[LDA] tetragonal (P42/nmc) Hf0.75Zr0.25O2 with Ge on 6.25% of the cation sites, stress-free, one quasi-random Hf23Zr7Ge2O64 cell (remark: the same calculation in r2SCAN+rVV10 missed its lab check; the cell is held, and may deform if free): direction-averaged clamped-strain static permittivity = 42.7, ε_min^S (static, smallest principal value) = 20.1, median principal value of the static relative permittivity tensor, constant strain = 52.2, maximum principal value of the clamped static dielectric tensor (constant strain) = 55.8
[r²SCAN+rVV10] layer-ordered lanthanum-substituted HfO2 in the polar oIII phase (Pca2_1, 12.5 cat.% dopant filling consecutive cation planes in turn normal to a, compensated by V_O on 3.12% of the O sublattice), Hf28La4O62 supercell, cell shape and volume relaxed to zero stress: direction-averaged clamped-strain static permittivity = 23.5, static relative permittivity εr along the long axis a at constant strain = 20.4, b-axis static k value at fixed strain = 25.1, static dielectric constant along the polar c axis at fixed strain = 25.0
[HSE06] m-phase HfO2 (P21/c) containing aluminum at 12.5% and tungsten at 6.25% of all cations, stress-free, Hf26Al4W2O64 SQS supercell, one configuration: direction-averaged clamped-strain static permittivity = 19.7, ε_min^S (static, smallest principal value) = 15.0, median principal value of the static relative permittivity tensor, constant strain = 19.1, maximum principal value of the clamped static dielectric tensor (constant strain) = 24.9
[PBEsol] perovskite SrHfO3 with 1 In substituting for Hf and 1 H interstitial per 8 formula units, minimum-energy configuration among those sampled, fully optimized, P1 symmetry, a ≤ b ≤ c in pseudocubic notation, monodomain, clamped-cell response at 0 K (remark: the same calculation in r2SCAN+rVV10 missed its lab check): average static dielectric constant = 27.5, static dielectric constant along a = 24.6, static dielectric tensor component εbb = 25.9, static dielectric constant along c = 31.9
[r²SCAN+rVV10] monoclinic (P21/c) HfO2 with Ga on 9.38% of the cation sites and V on 9.38% of the cation sites, stress-free, one quasi-random Hf26Ga3V3O64 cell: direction-averaged clamped-strain static permittivity = 20.7, ε_min^S (static, smallest principal value) = 15.9, median principal value of the static relative permittivity tensor, constant strain = 21.7, maximum principal value of the clamped static dielectric tensor (constant strain) = 24.3
[HSE06] polar orthorhombic (Pca21) HfO2 with Sc on 6.25% of the cation sites and H on 3.12% of the anion sites, stress-free, Hf30Sc2O62H2 SQS supercell, one configuration: direction-averaged clamped-strain static permittivity = 20.4, static relative permittivity εr along the long axis a at constant strain = 18.1, b-axis static k value at fixed strain = 21.6, static dielectric constant along the polar c axis at fixed strain = 21.6
[PBEsol] tetragonal (P42/nmc) Hf0.5Zr0.5O2 with N on 3.12% of the anion sites and compensating vacancies on 1.56% of the O sites, clamped to the polar phase's (111) plane at -2% biaxial strain, in its own lowest orientation, one quasi-random Hf16Zr16O61N2 cell (remark: the same calculation in r2SCAN+rVV10 missed its lab check; the tetragonal cell is distorted, and is tetragonal only on average; linear only in small fields; functionals disagree widely): direction-averaged clamped-strain static permittivity = 38.2, static κ normal to the film at fixed strain, fourfold axis about 55° off the film normal = 48.0, ε_min^S (static, smallest principal value) = 20.6, median principal value of the static relative permittivity tensor, constant strain = 36.9, maximum principal value of the clamped static dielectric tensor (constant strain) = 57.2
[LDA] lanthanum and vanadium co-doped tetragonal-phase Hf0.5Zr0.5O2 (P42/nmc), at 9.38% and 9.38% of cation sites, respectively, stress-free, Hf13Zr13La3V3O64 SQS supercell, one configuration (remark: the same calculation in r2SCAN+rVV10 missed its lab check; the tetragonal cell is distorted, and is tetragonal only on average): direction-averaged clamped-strain static permittivity = 33.4, ε_min^S (static, smallest principal value) = 25.6, median principal value of the static relative permittivity tensor, constant strain = 34.3, maximum principal value of the clamped static dielectric tensor (constant strain) = 40.2
[r²SCAN+rVV10 with PBEsol's Born charges and ε∞] Ruddlesden-Popper-type Ba4Hf3O10, (001)-oriented film under 0% biaxial strain, space group I4/mmm, axes of the ideal Ruddlesden-Popper cell with a ≤ b, single domain, 0 K, constant strain (remark: not checked against measurements): average static dielectric constant = 29.4, total (electronic + ionic) out-of-plane dielectric constant = 23.2, static dielectric constant along a = 32.5, static dielectric tensor component εbb = 32.5, static dielectric constant along c = 23.2
[r²SCAN+rVV10] P21/c HfO2 with 6.25% of the cations replaced by Ba, charge-balanced by O vacancies at 3.12% site concentration, coherent with the (111) plane of the polar phase at -2% biaxial strain, in its own most stable orientation, one SQS supercell (Hf30Ba2O62) (remark: not checked against measurements; the monoclinic phase is strongly distorted): direction-averaged clamped-strain static permittivity = 20.3, static relative permittivity perpendicular to the film, strain fixed, long axis ~55° and twofold axis ~55° from the normal, normal in its acute angle = 19.9, tr(ε∞)/3 = 4.53, ε_min^S (static, smallest principal value) = 15.6, median principal value of the static relative permittivity tensor, constant strain = 19.9, maximum principal value of the clamped static dielectric tensor (constant strain) = 25.5
[PBEsol] polar orthorhombic Hf0.5Zr0.5O2 (space group Pca2_1) with 6.25% of the cations replaced by Zn and 6.25% by W, stress-free, Hf14Zr14Zn2W2O64 SQS supercell, one configuration: direction-averaged clamped-strain static permittivity = 25.7, static relative permittivity εr along the long axis a at constant strain = 22.4, b-axis static k value at fixed strain = 28.6, static dielectric constant along the polar c axis at fixed strain = 26.2
[r²SCAN+rVV10 with PBEsol's Born charges and ε∞] rock-salt MgO with 2 Al for Mg and 1 Mg vacancy in 16 formula units, lowest arrangement found, stress-free, space group I4/mmm, pseudocubic axes a ≤ b ≤ c, single domain at 0 K and fixed strain (remark: this method missed its lab check; r2SCAN+rVV10 misses the rise in permittivity seen in real (Be,Mg)O films): average static dielectric constant = 14.3, static dielectric constant along a = 23.6, static dielectric tensor component εbb = 9.59, static dielectric constant along c = 9.59
[r²SCAN+rVV10 with PBEsol's Born charges and ε∞] perovskite SrHfO3 with 1 La and 1 Na both substituting for Sr per 8 formula units, lowest-energy config. found, stress = 0, SG Pm, pseudocubic a ≤ b ≤ c, single domain, 0 K, const. strain (remark: this method missed its lab check; its force constants are noisier than usual): average static dielectric constant = 27.5, static dielectric constant along a = 26.6, static dielectric tensor component εbb = 27.8, static dielectric constant along c = 28.1
[PBEsol] scandium and vanadium co-doped tetragonal-phase HfO2 (P42/nmc), at 3.12% and 3.12% of cation sites, respectively, stress-free, Hf30ScVO64 SQS supercell, one configuration (remark: the same calculation in r2SCAN+rVV10 missed its lab check; the cell is held, and may deform if free; linear only in small fields; functionals disagree widely): direction-averaged clamped-strain static permittivity = 67.9, ε_min^S (static, smallest principal value) = 20.6, median principal value of the static relative permittivity tensor, constant strain = 71.9, maximum principal value of the clamped static dielectric tensor (constant strain) = 111.3
[r²SCAN+rVV10] t-phase Hf0.25Zr0.75O2 (P42/nmc) with 3.12% Ba (cation-site basis) and 1.56% compensating O vacancies (O-site basis), stress-free, Zr24Hf7BaO63 SQS supercell, one configuration (remark: this method missed its lab check; the tetragonal cell is distorted, and is tetragonal only on average): direction-averaged clamped-strain static permittivity = 37.5, ε_min^S (static, smallest principal value) = 26.6, median principal value of the static relative permittivity tensor, constant strain = 40.2, maximum principal value of the clamped static dielectric tensor (constant strain) = 45.9
[r²SCAN+rVV10] aluminum and tantalum co-doped tetragonal-phase Hf0.5Zr0.5O2 (P42/nmc), at 6.25% and 6.25% of cation sites, respectively, coherent with the (001) plane of the polar phase at 0% biaxial strain, in its own most stable orientation, one SQS supercell (Hf14Zr14Al2Ta2O64) (remark: this method missed its lab check; the tetragonal cell is distorted, and is tetragonal only on average): direction-averaged clamped-strain static permittivity = 34.6, out-of-plane static permittivity at fixed strain, fourfold axis in plane = 42.2, ε_min^S (static, smallest principal value) = 18.8, median principal value of the static relative permittivity tensor, constant strain = 38.4, maximum principal value of the clamped static dielectric tensor (constant strain) = 46.5